DFT results

MACE-MPA-0 (machine-learned potential) gives Mg4ZnO5 (I4/mmm) an elastic tensor component C44 of 120.8 GPa, a ν (Hill average) of 0.231, a longitudinal wave velocity of the polycrystalline aggregate of 8.346 km s⁻¹, a shear sound speed (polycrystalline) of 4.939 km s⁻¹ and an elastic Debye temperature θD of 762.0 K.